Calculated properties

| crystal | symmetry | theory | remark | ΔHf [eV per atom] |
|---|---|---|---|---|
| Mg2Sn2SSe3 | Pmm2 | PBEsol | - | -0.8 |
| CaPdSiN | P4/nmm | LDA | - | -1.2 |
| GaB3As4 | P-3m1 | SevenNet-l3i5 (machine-learned potential) | - | 0.4 |
| KLaTi2O6 | Imm2 | PBEsol | - | -3.1 |
| Dy2AsO2 | I4/mmm | r2SCAN | - | -2.9 |
| LiMgVO4 | Cmcm | LDA | doubtful: it includes the strain energy of another functional's geometry | -2.8 |
| Cs2Au2TeSe5 | C2 | PBEsol | - | -0.5 |
| MgMoNi2C | P4/mmm | LDA | - | 0.0 |
| CsRbTe2 | Pmc21 | LAK | doubtful: it includes the strain energy of another functional's geometry | -1.0 |
| Ti2Si | I4/mcm | optB86b-vdW | doubtful: it includes the strain energy of another functional's geometry | -0.7 |
| Hf4Al2CF | P-3m1 | LDA | doubtful: it includes the strain energy of another functional's geometry | -0.9 |
| CsVTe3 | C2221 | LDA | - | -0.6 |
| K2Li4BiAs | Pmm2 | r2SCAN | - | -0.7 |
| ZnYAl4 | P-3m1 | HSE06 | doubtful: it includes the strain energy of another functional's geometry | -0.2 |
| Hf2PdTe6 | R-3 | LDA | - | -0.6 |
| Sr3PbS4 | Pm-3m | LDA | - | -2.0 |